According to r2SCAN+U, KCoP3O9 (P-6c2) has a distance between the nearest phosphorus and oxygen atoms of 1.49 Å, a distance between the nearest cobalt and oxygen atoms of 2.10 Å and a distance between the nearest potassium and oxygen atoms of 2.76 Å.